Calculated properties

Crystal & Case & Theory & Remark & O 1s binding energy (referenced to the vacuum level of the adsorbate-free surface, calibrated to one measured line) [eV] & ΔBE(O 1s) vs. the substrate peak [eV] \\
\hline
OH-terminated α-cristobalite SiO$_2$(101) bearing 4.9 single Si–OH groups per square nanometer & surface O atom (bonded to Si, and to Si of the adsorbate; 0.3 Å below the adsorbate-free surface's top heavy atom) beside the adsorbed product of the step O-SiMe3* + H2O2 → O-SiMe2(OMe)* + H2O (earlier: SiMe3(NMe2) binds at O-H and loses NMe2 as HNMe2), coverage 0.61 × 10¹⁴ cm⁻² & PBEsol ΔSCF on r²SCAN+rVV10 geometries & its lab check passed, but had no case like this; the product may have lower forms & 537.66 & -0.29 \\